formula; symmetry; method; remark; volume [Å³/atom]
ordered Hf0.5Zr0.5Si0.5Ge0.5O4; I-4m2, no. 119; SevenNet-0 (machine-learned potential); -; 11.6
Pb2SnMgS4; P-1, no. 2; PET-OMAD-S (machine-learned potential); -; 23.1
LaRu2GeSi; I4mm; PET-MAD-S 1.6 (machine-learned potential); -; 18.4
Rh8Ni; I4/mmm, no. 139; DFT-r2SCAN; -; 13.4
Ge3C5; Cm; TPSS; -; 10.7
Sc4Ag2MgCu; Amm2, no. 38; DFT-r2SCAN; -; 19.9
In2AlGa2P3S3; Pmm2; DFT-r2SCAN; -; 23.2
Au2Ag4In3Sn; Amm2, no. 38; DFT-PBEsol; -; 19.5
Sr4Pd3AuZn4; Pm; DFT-HSE06; -; 23.2
YNi3Al2; Cmmm; DFT-r2SCAN; -; 14.7
Ti6C2N; P4_2/mnm, no. 136; HSE12s; -; 12.5
SrCa3Zr4O12; Pm; DFT-r2SCAN; -; 13.2
Ba4SnS5; I4/m, no. 87; vdW-DF2; -; 34.1
CaCo4As2; P4_2/mnm, no. 136; MACE-MPA-0 (machine-learned potential); -; 14.0
KSnH; Ama2, no. 40; PET-OMat-S+D3(BJ) (machine-learned potential); -; 26.5
VMnRuZn; F-43m, no. 216; r2SCAN+rVV10; doubtful; 13.2
Y2ZrSb3; I4/mmm, no. 139; MACE-MPA-0 (machine-learned potential); -; 28.0
Sc2CoRh3Sn2; Fmmm; DFT-HSE06; -; 16.0
Sr6S5Se; C2/m; DFT-HSE06; -; 28.0
HfW2TiO8; Imm2; DFT-r2SCAN; -; 11.4
CuBiO3; Pnma; MACE-MPA-0 (machine-learned potential); -; 13.1
Ca2MgZnN; P4/mmm, no. 123; PET-MAD-S 1.6 (machine-learned potential); -; 20.4
ordered Cd0.25Hg0.75Se0.75Te0.25; R3m, no. 160; DFT-PBEsol; -; 30.2
Ru4Co4Si3Ge; Pm; DFT-r2SCAN; -; 12.1
AgAu5Cu10; Immm, no. 71; DFT-PBEsol; -; 13.7
Zr6Ga2P; P-62m, no. 189; HISS; -; 19.8
Y3IrAu2In3; P-62m, no. 189; DFT-PBEsol; -; 21.7
La2Sr2Zn; Fmmm, no. 69; SevenNet-l3i5 (machine-learned potential); -; 39.3
Zr3Ti2TaN6; C2/m; DFT-r2SCAN; -; 10.9
CuTa2O6; P-1, no. 2; PET-OMat-S (machine-learned potential); doubtful: the cells may differ in a second way, such as a distortion that only some of them made, so their differences needn't come from the stated change; 12.9
ordered AgAl0.75Ga0.25Te2; Cm, no. 8; DFT-r2SCAN; -; 31.0
CsTlO2; R-3m, no. 166; DFT-PBEsol; -; 18.0